Calculated properties

r²SCAN with semicore states predicts that a Zn atom (bonded to 5 O at 1.95 to 2.43 Å) in amorphous InGaZnO4 (cooled at 270 K/ps) (defect-free, quenched sample 4) (remark: such values missed their lab check; a learned potential made the glass) has a ⁶⁷Zn NMR quadrupolar coupling parameter C_Q of -22.6 MHz.